First-principles data

PBEsol run on (11-20) Sn2Pb3S2Se3 surface in R3m, thickness t = 6.3 Å (remark: doubtful: the cells may differ in a second way, such as a distortion that only some of them made, so their differences needn't come from the stated change) finished: electron affinity (EA) = 3.99 eV
r2SCAN run on (110) Cr2Mg2O7 surface in C2/m, thickness t = 14.8 Å finished: electron affinity (EA) = 4.74 eV
PBEsol run on (010) calcium monoaluminate surface in P2_1/m, thickness t = 3.8 Å finished: electron affinity (EA) = 1.68 eV
r2SCAN run on (010) Al3In2P3As2 surface in Imm2, thickness t = 8.1 Å finished: electron affinity (EA) = 4.11 eV
SCAN run on (10-10) α-lithium iodate surface, thickness t = 14.0 Å finished: electron affinity (EA) = 2.83 eV
PBEsol run on InAl3As4 in P3m1, (11-20) surface, 6.1 Å film finished: electron affinity (EA) = 4.49 eV
MS-PBEl run on (11-20) AlWN2 surface in P3m1, thickness t = 4.5 Å finished: electron affinity (EA) = 3.17 eV
r2SCAN+rVV10 run on Pb5Se2Te3 in I4/mmm, (100) surface, 8.9 Å film finished: electron affinity (EA) = 3.85 eV
r2SCAN run on (100) RuNiLaBaO6 surface in I-4, thickness t = 11.1 Å finished: electron affinity (EA) = 4.60 eV
HSE03 run on (001) cubic calcium zirconium hexafluoride surface, thickness t = 12.8 Å finished: electron affinity (EA) = 2.27 eV
HSE06 run on (100) TaCaNO2 surface in I4/mcm, thickness t = 5.4 Å finished: electron affinity (EA) = 2.10 eV
SG4 run on (10-11) Ca2SF2 surface in P-3m1, thickness t = 9.0 Å finished: electron affinity (EA) = 1.10 eV
r2SCAN+D4 run on BiSbTe3 in Pmn2_1, two-dimensional structure, 2 layers thick finished: electron affinity (EA) = 4.12 eV
r2SCAN run on InSb2S4F, two-dimensional structure finished: electron affinity (EA) = 4.07 eV
r2SCAN+D3(BJ) run on (11-20) CuYMgP2 surface in P3m1, thickness t = 8.0 Å finished: electron affinity (EA) = 3.02 eV
r2SCAN+rVV10 run on ReMoTaSe6 in Cm, two-dimensional structure, 1L finished: electron affinity (EA) = 4.25 eV